{"compound": "post-titanite CaGe2O5", "system": "copper at the germanium position (5-fold site), on 1 of 8 sublattice sites", "method": "MACE-MPA-0 (machine-learned potential)", "substitution energy [eV]": 4.32}
{"compound": "Hf1 Pt3 Si4 Y2", "space_group": "P-4m2, no. 115", "system": "neutral hafnium interstitial, 30-atom cell, chemical potentials of the pure elements", "method": "MACE-MPA-0 (machine-learned potential)", "formation energy [eV]": 2.88}